- WAs (P63mc), (10-10) surface, 5.2 Å film: r2SCAN+rVV10 (remark: doubtful: it includes the strain energy of another functional's geometry) surface energy σ 0.74 J/m2
- InAlNSb (P3m1), (11-20) surface, 7.8 Å film: WC surface energy σ 0.28 J/m2
- SiGeO₄ (010) surface (Cmmm, no. 65), 12.4 Å thick film: PBE surface energy σ 0.89 J/m2
- MgCo₃O₄ (100) surface (C2/m, no. 12), 14.3 Å thick film: PBEsol (remark: not the ground state; doubtful) surface energy σ 1.29 J/m2
- GaAl₄P₄As (11-20) surface (R3m, no. 160), 7.8 Å thick film: SCAN (remark: doubtful: it includes the strain energy of another functional's geometry) surface energy σ 0.98 J/m2
- In₂AlP₂As (11-20) surface (P3m1, no. 156), 10.4 Å thick film: PW91 (remark: doubtful: it includes the strain energy of another functional's geometry) surface energy σ 0.66 J/m2
- Ni₂GeSi (010) surface (P2₁/m, no. 11), 10.1 Å thick film: PET-OMat-S (machine-learned potential) surface energy σ 1.50 J/m2
- CoNiSi₂ (010) surface (Pmn2₁, no. 31), 15.6 Å thick film: r2SCAN (remark: doubtful: it includes the strain energy of another functional's geometry) surface energy σ 2.83 J/m2
- GaBP₂ (11-20) surface (P3m1, no. 156), 3.5 Å thick film: RPBE (remark: doubtful: it includes the strain energy of another functional's geometry) surface energy σ 0.23 J/m2
- zirconium oxide (100) surface (Pca2₁, no. 29), 10.6 Å thick film: PBE surface energy σ 1.10 J/m2 [measured: ZrO2 (monoclinic, P21/c): mean surface energy 2.9 J/m² (surface enthalpy, hydrated surface, averaged over facets, calorimetry on nanoparticles)]
- InGa₂As₂Sb (11-20) surface (P3m1, no. 156), 4.3 Å thick film: PBE surface energy σ 0.29 J/m2
- TiCd (100) surface (P4/nmm, no. 129), 5.7 Å thick film: r2SCAN (remark: doubtful: it includes the strain energy of another functional's geometry) surface energy σ 1.39 J/m2
- CoNiB2 (Pmn21), (100) surface, 8.9 Å film: PBEsol surface energy σ 3.14 J/m2
- ZnHgSSe (11-20) surface (P3m1, no. 156), 4.1 Å thick film: PBE surface energy σ 0.15 J/m2
- TiSi (Cmmm), (100) surface, 7.2 Å film: PET-OMat-S (machine-learned potential) surface energy σ 1.48 J/m2
- WMo₂ (001) surface (Fmmm, no. 69), 13.4 Å thick film: PBEsol surface energy σ 3.15 J/m2